Computed values

orthorhombic CuNi14Si (space group Amm2) | r2SCAN | plasma frequency: 4.30 eV | rms Fermi velocity: 2.72 ×10⁵ m/s | resistivity times mean free path: 9.64 ×10⁻¹⁶ Ω m² | lowest plasma frequency: 4.16 eV | highest plasma frequency: 4.52 eV | resistivity times mean free path along best axis: 7.78 ×10⁻¹⁶ Ω m²
orthorhombic In5Rh2Y (space group Immm) | r2SCAN | plasma frequency: 4.24 eV | rms Fermi velocity: 6.39 ×10⁵ m/s | resistivity times mean free path: 18.4 ×10⁻¹⁶ Ω m² | lowest plasma frequency: 3.78 eV | highest plasma frequency: 4.84 eV | resistivity times mean free path along best axis: 13.4 ×10⁻¹⁶ Ω m²